First-principles data

O<sub>4</sub>SiZn<sub>2</sub>-V
functional: optB88-vdW
ΔH<sub>f</sub>: -2.29 eV/atom
measured: O4SiZn2 (willemite, R-3): formation enthalpy = -1636.5 kJ/mol (298 K)

Pb3 S1 Se1 Te2 Zn1 [No. 6]
functional: WC
ΔH<sub>f</sub>: -0.38 eV/atom